DFT results

[rev-vdW-DF2] HfTaSnTe6 in P3m1: average volume per atom = 29.7 A^3/atom
[TASK] C3S8 in P-1, #2, at 1 GPa: calculated direct band gap = 1.977 eV
[hybrid DFT (HSE06)] Y2PdMn3Al4 in P-4m2: average volume per atom = 19.7 A^3/atom
[hybrid DFT (HSE06)] CdMnNbO6Zn in P1, #1, spins alternating (100) planes: magnetization M = 0.00 μB/atom
[PBEsol+DMFT] Ga2MgMnRu4 in P4/mmm, #123: maximum dynamically screened moment of a d shell in the paramagnetic state = 2.778 Bohr magnetons, maximum equal-time d-shell moment = 3.117 Bohr magnetons
[DFT (LDA)] MnPt2Sc in P4/mmm, #123: magnetization M = 0.97 μB/atom
[DFT (r2SCAN)] ordered Cd0.5Hg0.5Se in R-3m, #166: electronic density of states near the Fermi level (within about 0.4 eV) = 0.377 states/eV per atom, ΔE relative to the P4/mmm configuration = 17.36 meV/atom
[HSEsol] AgAlGeSe4 in I-4, #82: calculated bandgap energy = 2.48 eV; vs expt.: AgAlGeSe4 (phase not stated): optical gap 2.02 eV (298 K)
[WC] Ag2CdSnS2Se2 in Ama2 (remark: doubtful: it includes the strain energy of another functional's geometry): ΔE relative to the Fmm2 configuration = 82.14 meV/atom
[MACE-MPA-0 (machine-learned potential)] HfMo6P4 in P-6m2, #187: elastic stiffness constant C44 = 93.75 GPa, Poisson's ratio (Hill) = 0.349, aggregate compressional wave velocity V_P = 5.568 km s⁻¹, transverse sound velocity v_t of the polycrystalline aggregate = 2.681 km s⁻¹, Debye temperature from elastic wave velocities = 367.7 K
[rev-vdW-DF2] SrMgSCl2 in P2/m: ΔE_f = -2.10 eV per atom
[hybrid DFT (HSE06)] Fe5Sc4Zr in P4/mmm, #123, at 6 GPa (remark: doubtful): average volume per atom = 17.4 A^3/atom
[hybrid DFT (HSE06)] Zr3MoC4 in R-3m: calculated bandgap energy = 0.00 eV
[DFT (r2SCAN)] Ag12CuAu in Cmmm, +1% uniaxial strain along [100]: a-axis lattice constant = 4.111 Å, b lattice parameter = 28.42 Å, c-axis length = 4.064 Å, theoretical density = 10.88 g/cm^3, mean distance to the closest neighbouring atom = 2.857 Å, shortest Au–neighbor distance in the first coordination shell = 2.816 Å
[AM05] Ge6Se5Te in C2/m, #12 (remark: doubtful: the gap is so narrow that the bands may be crossed or inverted): calculated direct band gap = 0.034 eV
[hybrid DFT (HSE06)] MgCdNi4Ga2 in Cmmm: electronic density of states near the Fermi level (within about 0.2 eV) = 0.420 states/eV per atom